Computed values

We ran DFT (r2SCAN) on Ca₁₀N₄SeS₃ (space group No. 1) and found that its energy of mixing from Ca5N2Se2 and Ca5N2S2 in the C2/m structure is 1.433 meV/atom. We ran r2SCAN+D4 on Ca₅N₂SeS (space group No. 8) and found that its energy of mixing from Ca5N2Se2 and Ca5N2S2 in the C2/m structure is 2.481 meV/atom.